Calculated properties

diamond (carbon), substitutional In impurity (InC), defect density 1e20 cm-3, +1 charge state, 2 unpaired spins, 300 K, BTE-RTA, electron-phonon scattering not included by PBEsol (partly with r2SCAN force constants) + T-matrix and Boltzmann transport (remark: the same calculation in r2SCAN missed its lab check on dopants that give free carriers; leaves out scattering by the defect's spin or reorientation; rough, as its spin state depends on the k-points) => phonon frequency (below which 50% of the heat is carried) 12 THz, phonon mean free path (below which 50% of the heat is carried) 96 nm
amorphous InGaZnO₄ cooled from the melt at 270 K/ps, O atom (bonded to 1 In and 3 Zn; 3.49 Å from the defect) at an O vacancy holding one H (charge +1; as H on metal; the missing O was bonded to 2 In, 1 Ga and 1 Zn; nearest metals In at 2.0 Å, Zn at 2.2 Å, In at 2.8 Å, Ga at 3.3 Å and Ga at 3.5 Å) by r2SCAN (remark: not checked against measurements; a learned potential made the glass; includes a lasting rearrangement of the glass; without the cell's charged background, about 0.2 eV higher per unit of positive charge; with the core hole its sign may differ) => initial-state O 1s binding-energy shift (relative to its element's mean in the defect-free film) -0.15 eV, initial-state O 1s binding-energy shift (relative to the same atom without the defect) -0.10 eV
clean NiSi(010) (Pnma setting, b the shortest axis), surface Si atom (bonded to 4 Ni and Si, and to F and W of the adsorbate; 0.2 Å above the adsorbate-free surface's top heavy atom) beside intact adsorbed WF6, coverage = 0.89/nm2 by r2SCAN on r2SCAN+rVV10 geometries (remark: the thin slab distorts; the surface is metastable, as it has a lower form; partly dissociated, with a bond stretched by over 18%; at best metastable, as a reacted form is lower) => Bader charge of Si (ground state) 0.71 e, Bader charge of Si (with the core hole, counting its charge) -0.01 e
the reaction O2* → 2 O* on Si-terminated hexagonal MoSi2(10-11) by RPBE//rev-vdW-DF2 (remark: not checked against measurements) => reaction energy (each species adsorbed separately) -3.90 eV
2H-WSe2 (P63/mmc), Rh on W's site by HSE06 (remark: less sure for a partly filled d or f shell; a charge may not be stable) => transition level above valence band (-1/-2) 1.45 eV, transition level below conduction band (-1/-2) 0.06 eV
gas-phase ion-pair formation e⁻ + InMe2(nPr) → InMe(nPr)⁺ + CH3⁻ + e⁻ by PBE0-D3(BJ)//ωB97X-D3(BJ) (remark: not checked against measurements) => thermochemical threshold energy at 0 K 8.30 eV
half-monolayer (2×1) phase of O in triply coordinated sites on Mo(110), N atom (in N2; bonded to N) of reacted N2O (split into N2 (on Mo) and O (on Mo)), coverage = 0.89/nm2 by r2SCAN ΔSCF on r2SCAN+rVV10 geometries (remark: not checked against measurements; other products may be lower) => core-level N 1s binding-energy shift (relative to N bonded to N and O in gaseous N2O, after adding the adsorbate-free surface's work function) -8.51 eV, initial-state part of the N 1s shift (relative to N bonded to N and O in gaseous N2O, after adding the adsorbate-free surface's work function) -2.87 eV, final-state (screening) part of the N 1s shift (relative to N bonded to N and O in gaseous N2O, after adding the adsorbate-free surface's work function) -5.64 eV
Br–Rb pair (neutral atoms, isolated), ΔE = E_pair − ΣE_atom, lowest electronic state identified by scalar-relativistic r2SCAN (remark: not checked against measurements) => interaction energy (2.2 Å apart) -0.982 eV, interaction energy (2.4 Å apart) -2.800 eV
layered hexagonal (held flat) GaN with In on 16.7% of the cation sites, stress-free, one quasi-random Ga40In8N48 cell by r2SCAN (remark: not checked against measurements) => energy relative to the wurtzite phase 462.9 meV per formula unit
Cl_S defect in freestanding single-layer 2H-WS₂ at +2% biaxial strain by r2SCAN+rVV10 (remark: depends on the cell's size; a carrier spreads over the cell; a lower bound, as the guest's own compounds aren't counted; not checked against measurements) => formation energy when neutral (W-rich, with Cl from Cl2 gas) 0.13 eV, formation energy when neutral (S-rich, with Cl from Cl2 gas) 1.39 eV
β-Ga2O3 (C2/m), Mg on Ga's site, on the Ga site with 6 O neighbours at a mean 2.00 Å, net spin 1 μB at charge 0 and 0 μB at charge -1 by DD-r2SCAN (remark: this level is far from its measurements; such values missed their lab check) => relaxation energy (charge 0, from the geometry of charge -1) 1.20 eV, Huang Rhys factor (charge 0, from the geometry of charge -1) 32, effective phonon energy (charge 0, along the 0/-1 configuration coordinate) 32 meV, relaxation energy (charge -1, from the geometry of charge 0) 1.48 eV, Huang Rhys factor (charge -1, from the geometry of charge 0) 35, effective phonon energy (charge -1, along the 0/-1 configuration coordinate) 38 meV
gaseous AlMe2(NEtMe), name: (ethylmethylamido)dimethylaluminium by CCSD(T)//ωB97X-D3(BJ) => vertical ionization energy 8.19 eV